Computed values

| Compound | Case | Method | Remark | Result |
|---|---|---|---|---|
| amorphous-state AlOF | ligand transfer F* + HCOOH → HCOO* + HF, which hands HCOO to a top Al atom (originally bonded to 4 F and 2 O), in-plane supercell area: 1.39 nm2 | RPBE//r2SCAN+rVV10 | not checked against measurements; one site of one small amorphous model; the starting site has a lower form | overall reaction energy for the lowest-energy surface structure found, separated reactants to separated products 0.27 eV |
| amorphous gallium-zinc oxide (2:1 Ga:Zn) | O atom (bonded to 2 Ga and 1 Zn; 3.08 Å from the defect) at an O vacancy (charge +2; the missing O was bonded to 3 Ga; nearest metals Ga at 2.0 Å, Ga at 2.5 Å, Ga at 3.1 Å, Ga at 3.5 Å and Ga at 3.5 Å) | DFT-r2SCAN | not checked against measurements; a learned potential made the glass; without the cell's charged background, about 0.2 eV higher per unit of positive charge; with the core hole its sign may differ | initial-state O 1s core-level binding energy shift relative to the O average in the defect-free film 0.16 eV; change in the atom's initial-state O 1s binding energy on introducing the defect -0.05 eV |